{"formula": "CuCo₃Sc₄", "sg": "P4/mmm", "xc": "r²SCAN", "Sc–Co nearest-neighbor distance [Å]": 2.69, "Sc–Cu nearest-neighbor distance [Å]": 2.81}
{"formula": "Pd₂AcBaP₂", "sg": "P-3m1", "xc": "r²SCAN", "Pd–P nearest-neighbor distance [Å]": 2.48, "Ac–P nearest-neighbor distance [Å]": 3.25, "Ba–Pd nearest-neighbor distance [Å]": 3.39}
{"formula": "Co₃LuB₂", "sg": "P6/mmm", "xc": "r²SCAN", "Co–B nearest-neighbor distance [Å]": 2.05, "Lu–B nearest-neighbor distance [Å]": 2.87}
{"formula": "Fe₅ZrSi₃", "sg": "P4/mmm", "xc": "r²SCAN", "Si–Si nearest-neighbor distance [Å]": 2.33, "Fe–Si nearest-neighbor distance [Å]": 2.35, "Fe–Fe nearest-neighbor distance [Å]": 2.52, "Zr–Si nearest-neighbor distance [Å]": 2.84}